Relaxed structures from a DFT study of the reaction AlCl3(g) + NH2* → NH(AlCl2)* + HCl(g) (exchange with a surface group; the two bonds swap partners) at a surface In atom on otherwise H-covered InN(0001)

They can include metastable forms and reference structures, such as a clean host or a free molecule. Learned potentials proposed many of the starting structures, and made any amorphous part.

A slab (AlB3Cl3F9H19In48N49), relaxed in r2SCAN+rVV10 with the first 45 atoms held:
132
Lattice="12.2549 0 0 -6.1275 10.6131 0 0 0 27.5" pbc="T T F"
F 3.507 1.156 6
F 9.5 2.459 6
F -0.753 3.46 6
F -2.62 4.693 6
F 3.373 5.997 6
F 5.375 6.998 6
F 3.507 8.231 6
F -2.754 9.535 6
F -0.753 10.536 6
B 4.085 0 6.457
B -2.042 3.538 6.457
B 4.085 7.075 6.457
H 10.213 0 6.987
H 1.021 1.769 6.987
H 7.149 1.769 6.987
H 4.085 3.538 6.987
H 1.021 5.307 6.987
H 7.149 5.307 6.987
H -2.043 7.075 6.987
H -5.106 8.844 6.987
H 1.021 8.844 6.987
N 4.085 0 7.997
N 10.213 0 7.997
N 1.021 1.769 7.997
N 7.149 1.769 7.997
N -2.042 3.538 7.997
N 4.085 3.538 7.997
N 1.021 5.307 7.997
N 7.149 5.307 7.997
N -2.043 7.075 7.997
N 4.085 7.075 7.997
N -5.106 8.844 7.997
N 1.021 8.844 7.997
In 2.042 0 8.685
In 8.17 0 8.685
In -1.021 1.769 8.685
In 5.106 1.769 8.685
In 2.042 3.538 8.685
In 8.17 3.538 8.685
In -1.021 5.307 8.685
In 5.106 5.307 8.685
In -4.085 7.075 8.685
In 2.042 7.075 8.685
In -1.021 8.844 8.685
In 5.106 8.844 8.685
N -1.02 1.766 10.847
N 5.108 1.776 10.845
N 2.045 3.537 10.832
N 8.167 3.538 10.847
N -1.022 5.311 10.847
N -4.084 7.078 10.827
N 2.039 7.078 10.848
N -1.017 8.837 10.838
N 5.11 8.846 10.848
N -4.093 10.611 10.838
N 2.041 10.611 10.826
N 5.105 5.301 10.853
In 1.023 1.764 11.546
In 7.15 1.765 11.546
In 1.02 5.307 11.541
In 7.152 5.311 11.542
In -2.044 10.609 11.532
In 4.082 10.612 11.544
In -2.041 3.539 11.556
In 4.084 3.534 11.564
In -2.044 7.08 11.554
In 4.084 7.078 11.556
In -5.102 8.845 11.554
In 1.017 8.847 11.554
N 1.027 1.764 13.691
N 7.156 1.754 13.692
N -2.042 3.54 13.742
N 4.078 3.525 13.728
N 1.021 5.306 13.689
N 7.158 5.319 13.691
N -2.051 7.087 13.698
N 4.082 7.082 13.747
N -5.091 8.843 13.7
N 1.013 8.857 13.699
N -2.046 10.604 13.689
N 4.076 10.609 13.69
In 2.045 0.001 14.424
In 5.122 1.739 14.39
In 11.25 1.736 14.388
In 2.014 3.536 14.418
In 8.134 3.535 14.389
In -1.011 5.345 14.394
In 5.13 5.29 14.373
In 2 7.084 14.396
In -1.024 8.844 14.429
In 5.135 8.879 14.395
In 2.046 10.608 14.449
In -4.081 7.08 14.452
N 2.028 0.009 16.562
N 5.141 1.75 16.55
N 11.245 1.734 16.556
N 2.01 3.541 16.562
N 8.133 3.544 16.558
N -0.999 5.341 16.567
N 5.131 5.289 16.575
N 2 7.077 16.569
N 8.168 7.07 16.575
N -1.018 8.836 16.567
N 5.134 8.877 16.569
N 2.052 10.608 16.569
In -2.041 3.539 16.89
In 4.076 7.093 16.9
In 4.068 3.502 17.094
In -2.051 10.61 17.208
In 10.188 0 17.411
In 7.175 1.748 17.395
In 1.02 1.761 17.396
In 1.024 5.298 17.42
In 7.182 5.328 17.42
In -2.056 7.092 17.39
In -5.08 8.84 17.386
In 1.011 8.872 17.389
H 1.013 1.77 19.122
H 7.144 1.777 19.119
H 1.031 5.32 19.147
H 7.117 5.284 19.146
H -2.031 7.106 19.125
H -5.026 8.893 19.122
H 0.953 8.868 19.125
H 4.124 10.602 19.138
N -2.091 10.555 19.436
H -2.935 10.014 19.641
Cl 4.09 3.362 19.65
H -1.318 9.931 19.678
Al 4.078 1.356 20.711
Cl 5.886 1.24 21.77
Cl 2.297 1.307 21.819

A slab (AlB3Cl2F9H18In48N49), relaxed in r2SCAN+rVV10 with the first 45 atoms held:
130
Lattice="12.2549 0 0 -6.1275 10.6131 0 0 0 27.5" pbc="T T F"
F 3.507 1.156 6
F 9.5 2.459 6
F -0.753 3.46 6
F -2.62 4.693 6
F 3.373 5.997 6
F 5.375 6.998 6
F 3.507 8.231 6
F -2.754 9.535 6
F -0.753 10.536 6
B 4.085 0 6.457
B -2.042 3.538 6.457
B 4.085 7.075 6.457
H 10.213 0 6.987
H 1.021 1.769 6.987
H 7.149 1.769 6.987
H 4.085 3.538 6.987
H 1.021 5.307 6.987
H 7.149 5.307 6.987
H -2.043 7.075 6.987
H -5.106 8.844 6.987
H 1.021 8.844 6.987
N 4.085 0 7.997
N 10.213 0 7.997
N 1.021 1.769 7.997
N 7.149 1.769 7.997
N -2.042 3.538 7.997
N 4.085 3.538 7.997
N 1.021 5.307 7.997
N 7.149 5.307 7.997
N -2.043 7.075 7.997
N 4.085 7.075 7.997
N -5.106 8.844 7.997
N 1.021 8.844 7.997
In 2.042 0 8.685
In 8.17 0 8.685
In -1.021 1.769 8.685
In 5.106 1.769 8.685
In 2.042 3.538 8.685
In 8.17 3.538 8.685
In -1.021 5.307 8.685
In 5.106 5.307 8.685
In -4.085 7.075 8.685
In 2.042 7.075 8.685
In -1.021 8.844 8.685
In 5.106 8.844 8.685
N 8.169 0 10.828
N -1.018 1.767 10.848
N 5.108 1.773 10.848
N 2.042 3.534 10.827
N 8.167 3.536 10.85
N -1.022 5.31 10.847
N 5.109 5.304 10.847
N -4.084 7.078 10.827
N 2.038 7.074 10.845
N -1.019 8.836 10.84
N 5.11 8.848 10.847
N -4.094 10.611 10.84
In 10.211 0.001 11.543
In 4.083 3.538 11.548
In 1.021 5.302 11.542
In 7.153 5.311 11.545
In 1.017 8.846 11.547
In -2.048 10.606 11.539
In 1.026 1.766 11.554
In 7.15 1.766 11.552
In -2.041 3.539 11.559
In -2.045 7.077 11.554
In 4.085 7.077 11.553
In -5.104 8.844 11.557
N 10.202 0 13.692
N 1.033 1.768 13.699
N 7.153 1.758 13.705
N -2.04 3.54 13.746
N 4.07 3.542 13.697
N 1.023 5.295 13.688
N 7.16 5.322 13.693
N -2.053 7.082 13.698
N 4.087 7.081 13.736
N -5.096 8.842 13.703
N 1.019 8.853 13.692
N -2.052 10.595 13.701
In -0.999 1.737 14.394
In 5.093 1.765 14.362
In 2.033 3.537 14.448
In 8.139 3.545 14.382
In -1.005 5.345 14.398
In 5.128 5.285 14.387
In 2.008 7.073 14.383
In -1.014 8.831 14.42
In 5.128 8.877 14.397
In -4.097 10.611 14.431
In 2.047 10.6 14.438
In -4.082 7.083 14.464
N 5.094 1.771 16.506
N 2.005 7.07 16.548
N 2.018 0.002 16.585
N -1.001 1.733 16.562
N 2.025 3.539 16.577
N 8.136 3.547 16.577
N -1.001 5.34 16.57
N 5.141 5.3 16.562
N -4.084 7.079 16.584
N -0.999 8.814 16.567
N 5.12 8.891 16.568
N 2.045 10.601 16.579
In -2.026 3.537 16.897
In 4.081 7.09 16.893
In -2.044 10.596 17.1
In 7.128 1.748 17.192
In 4.064 3.536 17.298
In 10.198 0.008 17.417
In 1.039 1.778 17.426
In 1.032 5.293 17.406
In 7.156 5.344 17.437
In -2.061 7.087 17.413
In -5.093 8.835 17.414
In 1.018 8.842 17.412
H 6.84 1.769 19.047
H 10.177 0.056 19.146
H 0.918 1.785 19.15
H 1.066 5.327 19.137
H -2.006 7.053 19.14
H 1.151 8.797 19.134
H 7.091 8.83 19.142
H 7.266 5.275 19.159
N 4.451 3.318 19.309
Cl -1.684 10.612 19.637
H 3.965 3.96 19.923
Al 5.406 2.018 20.018
Cl 6.12 1.987 21.984
